Calculated properties

[ωB97X-D3(BJ)] reactant complex of the gas-phase oxidative addition Cu(hfac) + N2H4 → Cu(hfac)(NH2)2, singlet; hfac: hexafluoroacetylacetonate: N···N separation for the bond broken by the reaction = 1.44 angstrom, Mayer bond order of the N-N bond cleaved in the reaction = 1.06, Cu-N distance, shorter of the reaction's new bonds = 1.97 angstrom, bond order from Mayer analysis of the shorter Cu–N bond formed on going from reactants to products = 0.55, Cu-N distance, longer of the reaction's new bonds = 2.81 angstrom, Mayer bond order (MBO) of the longer Cu–N bond made in the reaction = 0.00